At the SCAN+rVV10 level, InGa2PSb2 (Cm) (remark: doubtful: it includes the strain energy of another functional's geometry) shows an energy of formation of -0.17 eV per atom.